DFT results

Q: What does DFT (r2SCAN) give for Y₂OS₂ (P2₁/c)?
A: The mean Bader basin volume V_Bader of Y is 13.8 Å^3, the mean Bader basin volume V_Bader of O is 13.4 Å^3 and the mean Bader basin volume V_Bader of S is 27.8 Å^3.

Task: estimate the DFT (r2SCAN) result for ZrPtAl (Pnma).
Answer: mean Bader basin volume V_Bader of Zr 14.1 Å^3, mean Bader basin volume V_Bader of Pt 31.8 Å^3 and mean Bader basin volume V_Bader of Al 7.2 Å^3

Q: What does DFT (r2SCAN) give for Nb9Mn4Ge (I4/mcm)?
A: The mean Bader basin volume V_Bader of Nb is 17.0 Å^3, the mean Bader basin volume V_Bader of Mn is 15.0 Å^3 and the mean Bader basin volume V_Bader of Ge is 17.6 Å^3.

Task: estimate the DFT (r2SCAN) result for UGeSe (I4/mmm).
Answer: mean Bader basin volume V_Bader of U 20.5 Å^3, mean Bader basin volume V_Bader of Ge 21.5 Å^3 and mean Bader basin volume V_Bader of Se 25.8 Å^3

Task: estimate the DFT (r2SCAN) result for Y₇Ni₂S₂ (Imm2).
Answer: mean Bader basin volume V_Bader of Y 20.0 Å^3, mean Bader basin volume V_Bader of Ni 32.2 Å^3 and mean Bader basin volume V_Bader of S 28.5 Å^3

Task: estimate the r2SCAN+rVV10 result for K2CeI2Cl4 (C2/m).
Answer: mean Bader basin volume V_Bader of K 22.8 Å^3, mean Bader basin volume V_Bader of Ce 18.3 Å^3, mean Bader basin volume V_Bader of I 51.6 Å^3 and mean Bader basin volume V_Bader of Cl 34.9 Å^3

Task: estimate the r2SCAN+rVV10 result for Y6GaTe5 (C2/m).
Answer: mean Bader basin volume V_Bader of Y 17.3 Å^3, mean Bader basin volume V_Bader of Ga 36.1 Å^3 and mean Bader basin volume V_Bader of Te 40.8 Å^3

Q: What does DFT (r2SCAN) give for ZrTi4Cu (P4/mmm)?
A: The mean Bader basin volume V_Bader of Zr is 22.7 Å^3, the mean Bader basin volume V_Bader of Ti is 15.1 Å^3 and the mean Bader basin volume V_Bader of Cu is 18.3 Å^3.

Task: estimate the r2SCAN+U result for LiCu₂BP₂O₈(OH)₂ (C2/c).
Answer: mean Bader basin volume V_Bader of Li 3.1 Å^3, mean Bader basin volume V_Bader of Cu 9.6 Å^3, mean Bader basin volume V_Bader of H 2.2 Å^3, mean Bader basin volume V_Bader of B 1.1 Å^3, mean Bader basin volume V_Bader of P 2.8 Å^3 and mean Bader basin volume V_Bader of O 14.0 Å^3

Q: What does r2SCAN+rVV10 give for Rb3NaNp2Te6 (C2/m)?
A: The mean Bader basin volume V_Bader of Rb is 30.1 Å^3, the mean Bader basin volume V_Bader of Na is 10.4 Å^3, the mean Bader basin volume V_Bader of Np is 22.6 Å^3 and the mean Bader basin volume V_Bader of Te is 51.4 Å^3.

Task: estimate the r2SCAN+U result for Ba₂CaAg₂CuF₁₄ (C2/c).
Answer: mean Bader basin volume V_Bader of Ag 12.3 Å^3, mean Bader basin volume V_Bader of Ba 23.5 Å^3, mean Bader basin volume V_Bader of Ca 11.4 Å^3, mean Bader basin volume V_Bader of Cu 9.1 Å^3 and mean Bader basin volume V_Bader of F 13.7 Å^3

Q: What does r2SCAN+rVV10 give for C₉H₅N (P-1)?
A: The mean Bader basin volume V_Bader of C is 12.2 Å^3, the mean Bader basin volume V_Bader of H is 6.1 Å^3 and the mean Bader basin volume V_Bader of N is 15.7 Å^3.

Q: What does DFT (r2SCAN) give for CaCoZn (Cm)?
A: The mean Bader basin volume V_Bader of Ca is 15.0 Å^3, the mean Bader basin volume V_Bader of Co is 20.4 Å^3 and the mean Bader basin volume V_Bader of Zn is 21.0 Å^3.

Q: What does DFT (r2SCAN) give for DyPd₂Si (Pnma)?
A: The mean Bader basin volume V_Bader of Dy is 15.8 Å^3, the mean Bader basin volume V_Bader of Pd is 19.6 Å^3 and the mean Bader basin volume V_Bader of Si is 14.5 Å^3.

Q: What does DFT (r2SCAN) give for SrFe₂Si₂ (Fddd)?
A: The mean Bader basin volume V_Bader of Sr is 18.2 Å^3, the mean Bader basin volume V_Bader of Fe is 15.7 Å^3 and the mean Bader basin volume V_Bader of Si is 20.2 Å^3.

Q: What does DFT (r2SCAN) give for Sc₅Zr₃ (Pmm2)?
A: The mean Bader basin volume V_Bader of Sc is 19.8 Å^3 and the mean Bader basin volume V_Bader of Zr is 30.4 Å^3.

Task: estimate the DFT (r2SCAN) result for La₄Ga₂C (I4/mmm).
Answer: mean Bader basin volume V_Bader of La 26.6 Å^3, mean Bader basin volume V_Bader of Ga 40.7 Å^3 and mean Bader basin volume V_Bader of C 17.7 Å^3

Task: estimate the DFT (r2SCAN) result for Y₃Mg₃Ag₂Zn (P-62m).
Answer: mean Bader basin volume V_Bader of Y 18.6 Å^3, mean Bader basin volume V_Bader of Mg 9.8 Å^3, mean Bader basin volume V_Bader of Ag 40.5 Å^3 and mean Bader basin volume V_Bader of Zn 42.5 Å^3

Task: estimate the DFT (r2SCAN) result for Mn₆CoRh (P4/mmm).
Answer: mean Bader basin volume V_Bader of Mn 12.4 Å^3, mean Bader basin volume V_Bader of Co 14.1 Å^3 and mean Bader basin volume V_Bader of Rh 18.9 Å^3

Task: estimate the DFT (r2SCAN) result for BaCaMg₂Ni (P4/mmm).
Answer: mean Bader basin volume V_Bader of Ba 35.5 Å^3, mean Bader basin volume V_Bader of Ca 17.9 Å^3, mean Bader basin volume V_Bader of Mg 17.4 Å^3 and mean Bader basin volume V_Bader of Ni 56.2 Å^3

Task: estimate the DFT (r2SCAN) result for NaMg₂TcN₄ (Pmn2₁).
Answer: mean Bader basin volume V_Bader of Na 8.5 Å^3, mean Bader basin volume V_Bader of Mg 5.5 Å^3, mean Bader basin volume V_Bader of Tc 11.9 Å^3 and mean Bader basin volume V_Bader of N 19.2 Å^3

Q: What does DFT (r2SCAN) give for La₂Pt₂Sn (P4/mbm)?
A: The mean Bader basin volume V_Bader of La is 20.9 Å^3, the mean Bader basin volume V_Bader of Pt is 26.4 Å^3 and the mean Bader basin volume V_Bader of Sn is 29.2 Å^3.

Task: estimate the r2SCAN+rVV10 result for C₁₈H₈Cl₂CuI₂N₂O₂ (P2₁/c).
Answer: mean Bader basin volume V_Bader of N 11.8 Å^3, mean Bader basin volume V_Bader of H 6.4 Å^3, mean Bader basin volume V_Bader of Cu 11.5 Å^3, mean Bader basin volume V_Bader of C 9.6 Å^3, mean Bader basin volume V_Bader of O 15.2 Å^3 and mean Bader basin volume V_Bader of I 46.6 Å^3

Task: estimate the DFT (r2SCAN) result for BaSr₂Al₉ (R-3m).
Answer: mean Bader basin volume V_Bader of Ba 26.0 Å^3, mean Bader basin volume V_Bader of Sr 19.7 Å^3 and mean Bader basin volume V_Bader of Al 22.8 Å^3